Simulation summary

Within r2SCAN+rVV10, SnPbO2 (Cmc21) (at 3 gigapascals) is found to have a direction-averaged hole mass mh (harmonic mean) of 1.121 m_0.

Hf2CaSrO6 (I-42m) (-3.6% biaxial strain parallel to (001)) was studied in r²SCAN (remark: doubtful), where its direction-averaged hole mass mh (harmonic mean) equals 0.849 m_0.

Ge2SSe (P21/m) (-0.75% axial strain in the [010] direction) was studied in rev-vdW-DF2, where its direction-averaged hole mass mh (harmonic mean) equals 0.484 m_0, its strain energy equals 0.237 meV/atom and its σ (uniaxial, tension positive) equals -0.446 GPa.

TiSiN2O (Cc) (at 8 gigapascals) was studied in PBEsol (remark: doubtful), where its direction-averaged hole mass mh (harmonic mean) equals 2.598 m_0.

CuAlSSe (Pmm2) was studied in r²SCAN, where its direction-averaged hole mass mh (harmonic mean) equals 0.552 m_0.

NaSb (P21/c) (-2.4% biaxial strain parallel to (100)) was studied in PBEsol, where its direction-averaged hole mass mh (harmonic mean) equals 0.810 m_0, its strain energy equals 5.182 meV/atom and its mean biaxial stress (tension positive) equals -1.224 GPa.

Within PBEsol, Al2Sc5LaO12 (Cm) (keeping the LaY5Al2O12 lattice) (remark: doubtful) is found to have a direction-averaged hole mass mh (harmonic mean) of 2.760 m_0.

GaIn2P3 (P3m1) (+0.75% axial strain in the [0001] direction) was studied in GLLB-SC, where its direction-averaged hole mass mh (harmonic mean) equals 0.202 m_0.